Relaxed structures from a DFT study of Ge on Al's site at the Sb core of the 90° Shockley partial in AlSb (F-43m)

They can include metastable forms and reference structures, such as a clean host or a free molecule. Learned potentials proposed many of the starting structures, and made any amorphous part.

The defect in the dipole's cell (Al287GeSb288, charge +1), relaxed in r2SCAN:
576
Lattice="21.3824 -21.4636 0.0156 23.9224 21.4636 -0.0279 0 0 17.4789" pbc="T T T"
Sb 22.246 -18.34 0.016
Al 24.743 -17.433 0.011
Sb 17.067 -14.746 0.015
Sb 24.632 -14.745 0.006
Al 19.594 -13.857 0.022
Sb 11.965 -11.169 0.021
Sb 19.557 -11.173 0.022
Al 22.065 -10.258 0.022
Sb 22.132 -7.589 0.021
Sb 29.624 -7.617 0.002
Al 32.138 -6.756 0.023
Al 9.369 -6.663 0.019
Al 17.085 -6.68 0.012
Al 24.658 -6.69 0.014
Sb 32.195 -4.079 0.023
Sb 9.276 -3.985 0.02
Sb 24.785 -4.014 0.007
Al 4.174 -3.12 0.015
Al 19.793 -3.132 0
Al 27.315 -3.108 -0.002
Al 1.23 0.449 0.027
Sb 23.03 3.124 -0.002
Sb 38.586 3.088 0.015
Sb 15.636 3.261 -0.007
Al 25.566 4.04 -0.002
Al 41.11 4.036 -0.006
Al 18.129 4.078 0.003
Sb 18.204 6.732 0.009
Sb 25.689 6.714 0.001
Sb 33.33 6.657 0.036
Al 20.704 7.613 0.002
Al 28.225 7.604 0.007
Al 35.873 7.585 0.004
Sb 13.214 10.248 -0.012
Sb 20.727 10.279 0.007
Sb 28.267 10.284 0.003
Al 15.719 11.114 0.03
Al 23.23 11.185 -0.002
Al 30.799 11.181 0.016
Sb 23.189 13.861 -0.006
Sb 30.771 13.865 -0.002
Al 18.184 14.667 -0.008
Al 25.699 14.759 -0.008
Sb 25.582 17.436 -0.018
Al 20.546 18.31 -0.017
Sb 3.78 -0.453 0.095
Al 8.66 0.43 0.063
Al 33.306 3.952 0.09
Sb 15.693 13.774 0.076
Al 34.716 -3.282 0.216
Al 15.096 0.674 0.32
Sb 35.248 -0.67 0.736
Al 12.732 0.661 1.403
Sb 37.892 -0.668 1.934
Sb 13.323 -3.886 2.019
Al 13.258 -6.589 2.119
Sb 31.345 -0.5 2.13
Al 26.475 0.47 2.108
Sb 11.939 3.17 2.058
Al 7.066 4.077 2.14
Al 9.475 7.631 2.119
Sb 18.484 -18.324 2.196
Al 20.998 -17.425 2.2
Sb 20.871 -14.75 2.198
Sb 28.363 -14.724 2.17
Al 15.752 -13.885 2.2
Al 23.381 -13.857 2.193
Sb 15.748 -11.182 2.192
Sb 23.346 -11.18 2.183
Sb 30.821 -11.181 2.165
Al 33.344 -10.364 2.181
Al 18.283 -10.271 2.207
Al 25.853 -10.271 2.191
Al 10.698 -10.225 2.211
Sb 33.337 -7.716 2.188
Sb 18.33 -7.585 2.206
Sb 25.886 -7.601 2.191
Sb 10.707 -7.513 2.2
Al 20.87 -6.693 2.205
Al 28.4 -6.718 2.183
Sb 5.493 -3.992 2.208
Sb 21.013 -4.017 2.202
Sb 28.497 -4.042 2.182
Al 38.26 -3.311 2.192
Al 31.008 -3.176 2.203
Al 15.967 -3.061 2.161
Al 23.557 -3.106 2.187
Al 8.019 -3.038 2.244
Sb 23.914 -0.442 2.167
Al 19.047 0.439 2.216
Al 42.791 0.472 2.154
Sb 4.603 3.122 2.18
Sb 19.3 3.112 2.188
Sb 26.839 3.133 2.171
Al 37.182 3.898 2.197
Al 21.807 4.025 2.188
Al 29.418 4.004 2.181
Al 14.385 4.147 2.15
Sb 37.133 6.618 2.181
Sb 21.929 6.7 2.187
Sb 29.508 6.693 2.185
Sb 14.452 6.789 2.186
Al 16.966 7.601 2.195
Al 24.441 7.614 2.187
Al 32.062 7.57 2.23
Sb 16.973 10.257 2.211
Sb 24.484 10.292 2.186
Sb 32.095 10.277 2.2
Al 19.47 11.155 2.192
Al 27.005 11.195 2.186
Sb 19.43 13.823 2.192
Sb 26.98 13.877 2.18
Al 21.921 14.737 2.181
Al 29.504 14.789 2.186
Sb 21.8 17.411 2.168
Al 24.289 18.326 2.165
Sb 23.928 20.999 2.172
Al 35.833 -6.864 2.302
Sb 16.552 -0.446 2.255
Al 5.103 0.463 2.251
Sb 34.536 3.039 2.325
Sb 35.795 -4.212 2.428
Sb 7.703 -0.364 2.413
Al 33.793 0.458 2.66
Sb 12.774 -0.403 3.935
Al 38.903 0.454 4.237
Sb 14.504 -7.514 4.34
Al 12.164 -2.998 4.264
Sb 27.593 -0.451 4.331
Sb 41.487 -0.464 4.277
Al 30.099 0.465 4.258
Sb 15.555 3.11 4.313
Al 41.104 4.028 4.344
Al 10.737 4.117 4.266
Sb 10.718 6.774 4.293
Al 20.547 18.33 4.346
Sb 22.254 -18.336 4.382
Al 24.753 -17.432 4.384
Sb 17.065 -14.756 4.377
Sb 24.628 -14.759 4.377
Al 19.593 -13.861 4.378
Al 27.128 -13.866 4.37
Sb 11.96 -11.181 4.389
Sb 19.566 -11.181 4.376
Sb 27.074 -11.199 4.37
Al 22.088 -10.282 4.374
Al 29.58 -10.327 4.358
Al 14.483 -10.223 4.366
Sb 29.576 -7.674 4.367
Sb 22.134 -7.607 4.372
Al 32.098 -6.895 4.374
Al 24.652 -6.696 4.37
Al 17.064 -6.649 4.385
Al 9.451 -6.537 4.391
Sb 32.091 -4.26 4.364
Sb 39.483 -4.107 4.405
Sb 17.169 -3.964 4.394
Sb 24.781 -4.023 4.365
Sb 9.483 -3.805 4.394
Al 4.146 -3.129 4.381
Al 19.758 -3.1 4.382
Al 27.303 -3.122 4.362
Sb 3.777 -0.457 4.375
Al 15.274 0.425 4.413
Al 1.252 0.459 4.355
Al 22.713 0.459 4.39
Sb 23.046 3.126 4.369
Sb 30.667 3.098 4.393
Sb 38.561 3.114 4.362
Sb 8.24 3.259 4.358
Al 18.058 4.001 4.365
Al 25.582 4.037 4.359
Sb 33.323 6.644 4.443
Sb 18.172 6.675 4.376
Sb 25.706 6.718 4.365
Al 13.214 7.639 4.366
Al 20.676 7.579 4.37
Al 28.242 7.619 4.366
Al 35.871 7.57 4.374
Sb 13.201 10.287 4.374
Sb 20.713 10.251 4.371
Sb 28.295 10.309 4.366
Al 15.724 11.102 4.403
Al 23.215 11.169 4.37
Al 30.832 11.229 4.376
Sb 15.712 13.751 4.447
Sb 23.178 13.845 4.365
Sb 30.839 13.934 4.364
Al 18.185 14.686 4.386
Al 25.686 14.748 4.362
Sb 25.563 17.423 4.351
Sb 20.156 -0.444 4.454
Al 33.291 3.938 4.511
Al 34.513 -3.307 4.606
Al 8.822 0.667 4.696
Sb 34.01 -0.685 5.144
Al 11.183 0.654 5.779
Sb 31.353 -0.67 6.311
Sb 11.912 3.167 6.432
Sb 30.823 -11.184 6.545
Sb 15.768 -11.15 6.545
Al 18.301 -10.261 6.549
Al 20.883 -6.694 6.546
Al 13.254 -6.591 6.545
Sb 21.027 -4.024 6.55
Sb 13.313 -3.885 6.538
Al 30.96 -3.301 6.537
Sb 37.899 -0.514 6.473
Al 26.46 0.486 6.539
Al 42.775 0.457 6.466
Al 14.407 4.035 6.51
Al 21.795 4.012 6.55
Sb 14.437 6.703 6.531
Al 9.482 7.62 6.495
Al 24.438 7.6 6.55
Sb 26.968 13.857 6.544
Al 21.921 14.742 6.548
Al 29.49 14.761 6.543
Sb 21.803 17.422 6.534
Al 24.294 18.336 6.535
Sb 23.952 21.014 6.51
Sb 18.461 -18.336 6.559
Al 20.982 -17.439 6.565
Sb 20.859 -14.761 6.563
Sb 28.361 -14.717 6.571
Al 23.373 -13.868 6.563
Al 15.795 -13.839 6.56
Sb 23.335 -11.191 6.568
Al 25.842 -10.287 6.552
Al 33.336 -10.334 6.576
Al 10.699 -10.23 6.575
Sb 33.333 -7.683 6.584
Sb 18.346 -7.584 6.55
Sb 25.866 -7.62 6.554
Sb 10.707 -7.519 6.571
Al 35.841 -6.855 6.64
Al 28.38 -6.756 6.553
Sb 28.446 -4.093 6.554
Sb 5.467 -4.027 6.556
Al 38.221 -3.196 6.567
Al 7.979 -3.061 6.558
Al 23.569 -3.112 6.551
Al 15.924 -3.03 6.601
Sb 23.938 -0.451 6.564
Al 18.833 0.447 6.625
Al 4.889 0.453 6.604
Sb 4.598 3.133 6.561
Sb 19.274 3.104 6.557
Sb 26.822 3.147 6.554
Al 29.383 4.037 6.553
Al 37.278 4.019 6.582
Al 7.07 4.085 6.571
Sb 21.922 6.69 6.554
Sb 29.495 6.717 6.56
Sb 37.191 6.705 6.558
Al 16.943 7.572 6.561
Al 32.045 7.601 6.599
Sb 16.965 10.235 6.583
Sb 24.48 10.279 6.552
Sb 32.089 10.299 6.57
Al 19.467 11.13 6.557
Al 27.002 11.178 6.55
Sb 19.44 13.796 6.556
Sb 35.807 -4.202 6.719
Sb 7.376 -0.441 6.653
Sb 34.741 3.088 6.701
Sb 16.222 -0.362 6.771
Al 35.471 0.502 7.024
Sb 11.15 -0.429 8.293
Al 11.792 -3.025 8.623
Al 39.151 0.445 8.605
Al 30.361 0.461 8.614
Al 10.751 4.1 8.631
Sb 17.067 -14.746 8.749
Al 19.594 -13.856 8.745
Al 27.126 -13.821 8.745
Sb 19.557 -11.173 8.74
Sb 27.078 -11.157 8.744
Al 14.503 -10.254 8.737
Al 22.065 -10.259 8.734
Al 29.6 -10.284 8.731
Sb 14.536 -7.563 8.708
Sb 22.132 -7.59 8.737
Sb 29.624 -7.617 8.738
Al 17.085 -6.68 8.731
Al 24.658 -6.69 8.736
Sb 39.476 -4.133 8.725
Sb 17.226 -4.008 8.736
Sb 24.786 -4.014 8.741
Al 19.794 -3.132 8.742
Al 27.315 -3.109 8.733
Sb 20.17 -0.472 8.741
Sb 41.654 -0.471 8.686
Sb 27.768 -0.449 8.66
Al 22.694 0.459 8.724
Sb 8.306 3.12 8.722
Sb 23.03 3.124 8.739
Sb 30.7 3.118 8.711
Sb 15.636 3.261 8.731
Al 25.566 4.04 8.738
Al 41.11 4.036 8.73
Al 18.129 4.078 8.743
Sb 18.204 6.733 8.747
Sb 25.689 6.714 8.742
Sb 10.715 6.754 8.676
Al 13.223 7.596 8.715
Al 20.704 7.613 8.741
Al 28.225 7.604 8.747
Al 35.873 7.585 8.743
Sb 13.214 10.248 8.724
Sb 20.727 10.279 8.746
Sb 28.267 10.284 8.742
Al 23.23 11.185 8.736
Sb 23.189 13.861 8.733
Sb 30.771 13.865 8.738
Al 18.184 14.667 8.732
Al 25.699 14.759 8.731
Sb 25.582 17.436 8.72
Al 20.546 18.31 8.722
Sb 22.246 -18.341 8.75
Al 24.743 -17.432 8.759
Sb 24.632 -14.745 8.752
Sb 11.965 -11.168 8.766
Al 32.138 -6.756 8.762
Al 9.369 -6.663 8.758
Sb 32.195 -4.078 8.762
Sb 9.276 -3.985 8.758
Al 4.174 -3.12 8.754
Sb 3.78 -0.453 8.833
Al 1.23 0.449 8.764
Al 8.66 0.43 8.801
Sb 38.586 3.088 8.754
Al 33.306 3.952 8.831
Sb 33.33 6.656 8.777
Al 15.719 11.114 8.768
Al 30.799 11.181 8.756
Sb 15.693 13.774 8.814
Al 34.717 -3.282 8.956
Al 15.096 0.674 9.058
Sb 35.248 -0.67 9.476
Al 12.732 0.661 10.14
Sb 37.893 -0.665 10.675
Sb 13.321 -3.885 10.758
Al 26.476 0.468 10.847
Sb 11.94 3.17 10.796
Sb 18.484 -18.323 10.933
Al 21.001 -17.436 10.937
Sb 20.868 -14.757 10.925
Sb 28.371 -14.728 10.907
Al 15.757 -13.885 10.934
Al 23.378 -13.883 10.949
Sb 15.76 -11.181 10.937
Sb 23.35 -11.18 10.922
Sb 30.831 -11.182 10.905
Al 33.352 -10.363 10.921
Al 18.295 -10.257 10.91
Al 25.878 -10.257 10.946
Sb 33.339 -7.715 10.927
Sb 18.32 -7.578 10.94
Sb 25.89 -7.594 10.918
Sb 10.707 -7.513 10.94
Al 20.858 -6.709 10.905
Al 28.409 -6.715 10.921
Al 13.257 -6.588 10.856
Sb 5.493 -3.993 10.947
Sb 21.018 -4.029 10.949
Sb 28.497 -4.04 10.919
Al 38.26 -3.309 10.932
Al 31.01 -3.175 10.942
Al 15.964 -3.061 10.898
Al 23.56 -3.111 10.922
Sb 31.346 -0.499 10.869
Sb 23.914 -0.446 10.908
Al 42.792 0.471 10.893
Sb 4.608 3.114 10.92
Sb 19.298 3.115 10.929
Sb 26.839 3.131 10.911
Al 37.185 3.899 10.936
Al 21.806 4.026 10.928
Al 29.418 4.004 10.921
Al 7.07 4.072 10.88
Al 14.386 4.147 10.889
Sb 37.137 6.62 10.921
Sb 21.928 6.7 10.927
Sb 29.507 6.692 10.925
Sb 14.453 6.789 10.924
Al 9.482 7.629 10.859
Al 16.966 7.603 10.933
Al 24.44 7.614 10.927
Sb 16.975 10.258 10.949
Sb 24.484 10.292 10.925
Sb 32.094 10.277 10.941
Al 19.471 11.155 10.931
Al 27.004 11.195 10.925
Sb 19.43 13.824 10.931
Sb 26.979 13.876 10.92
Al 21.921 14.737 10.92
Al 29.503 14.788 10.925
Sb 21.8 17.411 10.908
Al 24.289 18.326 10.904
Sb 23.928 20.999 10.91
Al 10.696 -10.225 10.952
Al 35.834 -6.864 11.041
Al 8.019 -3.039 10.983
Sb 16.55 -0.446 10.995
Al 19.045 0.442 10.958
Al 5.105 0.456 10.991
Al 32.062 7.57 10.97
Sb 34.538 3.04 11.065
Sb 35.796 -4.211 11.168
Sb 7.705 -0.366 11.151
Al 33.793 0.459 11.4
Sb 12.773 -0.403 12.674
Al 12.162 -2.997 13.004
Sb 41.489 -0.463 13.016
Al 30.098 0.463 12.998
Al 38.906 0.459 12.976
Al 10.741 4.115 13.006
Sb 10.724 6.772 13.032
Sb 22.255 -18.339 13.122
Al 24.758 -17.449 13.124
Sb 24.642 -14.773 13.117
Sb 17.074 -14.742 13.116
Al 19.62 -13.887 13.117
Al 27.142 -13.875 13.11
Sb 11.963 -11.179 13.129
Sb 19.565 -11.181 13.116
Sb 27.092 -11.206 13.11
Ge 22.096 -10.285 13.114
Al 29.597 -10.326 13.097
Al 14.487 -10.219 13.105
Sb 29.579 -7.673 13.106
Sb 22.125 -7.6 13.112
Sb 14.501 -7.512 13.079
Al 32.102 -6.894 13.113
Al 24.682 -6.709 13.109
Al 17.059 -6.644 13.125
Al 9.45 -6.537 13.13
Sb 32.092 -4.259 13.103
Sb 39.484 -4.106 13.145
Sb 17.166 -3.961 13.133
Sb 24.773 -4.032 13.105
Sb 9.482 -3.806 13.133
Al 4.146 -3.133 13.12
Al 19.755 -3.105 13.121
Al 27.302 -3.128 13.101
Sb 3.778 -0.461 13.115
Sb 27.591 -0.456 13.07
Al 1.253 0.454 13.095
Al 22.712 0.457 13.129
Sb 15.553 3.111 13.053
Sb 23.045 3.124 13.109
Sb 30.667 3.096 13.133
Sb 38.568 3.122 13.102
Sb 8.244 3.255 13.097
Al 18.056 4.004 13.105
Al 25.582 4.036 13.099
Al 41.113 4.034 13.084
Sb 18.17 6.678 13.116
Sb 25.705 6.717 13.105
Al 13.218 7.639 13.105
Al 20.676 7.58 13.11
Al 28.241 7.618 13.105
Al 35.873 7.571 13.114
Sb 13.208 10.287 13.113
Sb 20.712 10.252 13.11
Sb 28.293 10.308 13.105
Al 15.729 11.103 13.142
Al 23.215 11.169 13.11
Al 30.829 11.228 13.116
Sb 23.178 13.845 13.104
Sb 30.838 13.934 13.103
Al 18.186 14.687 13.126
Al 25.686 14.747 13.101
Sb 25.562 17.422 13.091
Al 20.548 18.33 13.086
Sb 20.156 -0.448 13.193
Al 15.272 0.426 13.152
Sb 33.325 6.645 13.182
Sb 15.713 13.752 13.186
Al 34.513 -3.306 13.346
Al 33.292 3.938 13.25
Al 8.824 0.664 13.435
Sb 34.01 -0.684 13.884
Al 11.184 0.653 14.52
Sb 31.353 -0.67 15.051
Sb 37.9 -0.511 15.211
Al 42.775 0.456 15.205
Sb 11.913 3.166 15.174
Al 9.489 7.618 15.234
Sb 18.461 -18.335 15.301
Al 20.984 -17.45 15.307
Sb 20.857 -14.768 15.315
Sb 28.369 -14.722 15.313
Al 23.369 -13.894 15.286
Al 15.8 -13.838 15.305
Sb 23.34 -11.19 15.309
Sb 30.834 -11.186 15.283
Sb 15.781 -11.149 15.278
Al 25.867 -10.273 15.276
Al 33.344 -10.333 15.315
Al 10.697 -10.23 15.313
Al 18.314 -10.247 15.326
Sb 33.335 -7.683 15.325
Sb 18.336 -7.577 15.295
Sb 25.87 -7.613 15.305
Sb 10.706 -7.519 15.31
Al 28.389 -6.754 15.294
Al 20.871 -6.71 15.326
Al 13.253 -6.59 15.287
Sb 28.446 -4.092 15.296
Sb 5.466 -4.028 15.296
Sb 21.031 -4.036 15.281
Sb 13.311 -3.884 15.278
Al 30.961 -3.3 15.277
Al 38.222 -3.194 15.306
Al 7.98 -3.063 15.299
Al 23.572 -3.116 15.295
Al 15.921 -3.03 15.342
Sb 23.938 -0.455 15.302
Al 4.89 0.446 15.344
Al 26.461 0.484 15.279
Sb 4.603 3.125 15.3
Sb 19.272 3.106 15.294
Sb 26.821 3.145 15.293
Al 14.407 4.035 15.25
Al 21.794 4.012 15.288
Al 29.383 4.036 15.292
Al 37.281 4.021 15.322
Al 7.074 4.08 15.31
Sb 14.437 6.703 15.272
Sb 21.921 6.691 15.293
Sb 29.495 6.717 15.299
Sb 37.195 6.707 15.297
Al 16.943 7.573 15.302
Al 24.438 7.6 15.289
Al 32.044 7.601 15.338
Sb 16.966 10.236 15.325
Sb 24.479 10.278 15.291
Sb 32.087 10.299 15.308
Al 19.468 11.13 15.297
Al 27.001 11.177 15.29
Sb 19.44 13.796 15.295
Sb 26.967 13.857 15.284
Al 21.922 14.742 15.287
Al 29.49 14.761 15.283
Sb 21.804 17.422 15.274
Al 24.295 18.335 15.275
Sb 23.953 21.013 15.25
Al 35.842 -6.854 15.38
Sb 7.378 -0.443 15.393
Al 18.831 0.45 15.361
Sb 34.743 3.09 15.44
Sb 35.808 -4.201 15.458
Sb 16.22 -0.362 15.511
Al 35.472 0.503 15.763
Sb 11.15 -0.429 17.034
Al 39.151 0.445 17.345
Sb 14.536 -7.563 17.448
Al 11.792 -3.026 17.365
Sb 41.654 -0.471 17.426
Sb 27.768 -0.449 17.401
Al 30.361 0.461 17.354
Sb 30.7 3.118 17.45
Al 10.751 4.1 17.371
Sb 10.715 6.753 17.418
Al 27.126 -13.821 17.479
Sb 27.079 -11.157 17.478
Al 14.504 -10.254 17.475
Al 29.6 -10.284 17.461
Sb 39.476 -4.133 17.464
Sb 17.225 -4.009 17.474
Sb 20.17 -0.472 17.472
Al 22.694 0.459 17.462
Sb 8.306 3.12 17.464
Al 13.222 7.596 17.456
